{"formula": "ordered In0.5Ga0.25Al0.25N", "sg": "P3m1", "case": "P3m1 order with 30% unlike pairs", "xc": "PET-OMAD-S (machine-learned potential)", "formation energy [eV/atom]": -0.44}
{"formula": "C2 Cr1 Ta1", "sg": "P4/mmm", "xc": "DFT-PBE", "volume [Å³/atom]": 10.3}